* Y- and Ta-codoped o-ZrO2 (Pca2₁), Y at 12.5% and Ta at 12.5% of the cation sublattice, 0 GPa, Zr24Y4Ta4O64 quasirandom supercell, single configuration, single domain, 1-axis on the long axis, 3-axis on the polarization vector as defined from cubic fluorite: DFT-PBEsol (remark: not checked against measurements) 33 component of the piezoelectric strain tensor d -3.0 pm/V, 31 component of the piezoelectric strain tensor d -3.5 pm/V, 32 component of the piezoelectric strain tensor d -2.5 pm/V, 15 component of the piezoelectric strain tensor d -3.6 pm/V, 24 component of the piezoelectric strain tensor d 10.2 pm/V, d33,f piezo coefficient of a clamped thin film (c-axis direction) -4.91 pm/V
* clean W(110), bis(ethylcyclopentadienyl)ruthenium adsorbed, 1.13 nm² supercell, gas pressure 10 Pa: transition-state theory on r²SCAN+rVV10 (remark: crowded by its periodic images; the adsorbed molecule has a nearly broken bond) log10 θ_eq of the intact molecule at 250 °C, neglecting reactions 0.0